- chalcopyrite silver aluminum telluride, tellurium-site arsenic, on 1 of 16 sublattice sites: PBEsol+D3 (remark: doubtful: the moment doesn't fit the electron count, so bands are partly filled on this k-mesh) net spin moment of the cell 0.852 μB, largest spin moment on one atom 0.262 μB
- Ca2HfPbO6 (#14), oxygen-site chlorine (site 1 of 3), on 1 of 24 sublattice sites: hybrid DFT (HSE06) computed widest gap near the Fermi level 2.550 eV, computed gap between filled and empty levels 0.000 eV